DFT results

* trigonal LaHfSbO6 in P312: DFT-r2SCAN r2SCAN-calculated ε_inf 3.81
* monoclinic Tm2MgTiO6 in P21/c: DFT-HSE06 (remark: 4f levels left out) theoretical Eg (direct) 5.15 eV, theoretical SOC-corrected band gap 4.98 eV